Task: estimate the r²SCANh result for AlP [Pbca].
Answer: magnetic moment per atom 0.00 μB per atom